Calculated properties

* hexagonal Ti [P6<sub>3</sub>/mmc, no. 194], Ti-site Al at the energy barrier top for 1/3[-12-10] shear on (10-10): r²SCAN (remark: not checked against measurements; this method probably overstates the magnetism) segregation energy at the site closest to the fault plane (negative = bound) 0.189 eV, segregation energy at the lowest-energy site near the fault (negative = bound) -0.062 eV